Simulation summary

A nitrogen–vacancy defect pair (N_O–V_Y) in cubic yttrium oxide (charge -1, spin 1/2, on the Y site with 6 O at a mean 2.28 Å, about C1 symmetry, nucleus: Y with 5 O at 2.25 to 2.30 Å and 1 N at 2.41 Å, 2.41 Å from the atom with the most spin) was studied in PBEsol on HSE06 geometries (remark: this charge is never the stable one; the isotropic part lacks core polarization), where its isotropic hyperfine constant a of yttrium-89 equals 4.88 MHz and its A_dip(⁸⁹Y) (A∥ = A_iso + 2A_dip) equals -0.68 MHz.